V$_5$CuSi$_2$ (space group P$\bar{4}$m2) by DFT (r2SCAN) => cell length a 4.605 angstrom, lattice constant c 4.780 angstrom, ρ 6.134 g/cm³, mean nearest-neighbour distance 2.386 angstrom, mean interatomic distance between copper and its 14 nearest neighbouring atoms 2.715 angstrom
roquesite (CuInS$_2$), Nb-on-In substitution (Nb$_{\mathrm{In}}$), substituted fraction x = 1/8 by DFT (r2SCAN) => cell length a 5.510 angstrom, lattice constant c 11.12 angstrom, avg. dopant–NN distance (4 neighbors) 2.425 angstrom, relative change in volume per atom -0.561 %
Ca$_3$AsClBr$_2$ (space group P4/mmm) by DFT (r2SCAN) => cell length a 5.828 angstrom, lattice constant c 5.939 angstrom
V$_{12}$MnAl$_3$ (space group Pmmm) by DFT (r2SCAN) => cell length a 4.726 angstrom, lattice parameter b 4.747 angstrom, lattice constant c 9.502 angstrom
BeP$_2$ (space group P4$_1$2$_1$2), Li-on-Be substitution (Li$_{\mathrm{Be}}$), substituted fraction x = 1/16 by DFT (r2SCAN) => cell length a 4.809 angstrom, lattice constant c 17.26 angstrom, avg. dopant–NN distance (4 neighbors) 2.380 angstrom, relative change in volume per atom 1.283 %
A15 Nb$_3$Ir, Mg-on-Ir substitution (Mg$_{\mathrm{Ir}}$), substituted fraction x = 1/8 by DFT (r2SCAN) => cell length a 5.162 angstrom, avg. dopant–NN distance (12 neighbors) 2.924 angstrom, relative change in volume per atom 0.724 %
CV$_2$ (space group P$\bar{3}$m1), Mg-on-vanadium substitution (Mg$_{\mathrm{V}}$), substituted fraction x = 1/18 by DFT (r2SCAN) => cell length a 2.891 angstrom, lattice constant c 4.527 angstrom, avg. dopant–NN distance (3 neighbors) 2.182 angstrom, relative change in volume per atom 1.580 %
Mg$_5$Pd$_6$Sn (space group P2/m), Au-on-Pd substitution (Au$_{\mathrm{Pd}}$) (next to 7 Mg, 6 Pd and 1 Sn), substituted fraction x = 1/12 by DFT (r2SCAN) => cell length a 4.545 angstrom, lattice parameter b 6.292 angstrom, lattice constant c 7.152 angstrom, avg. dopant–NN distance (14 neighbors) 2.964 angstrom, relative change in volume per atom 0.996 %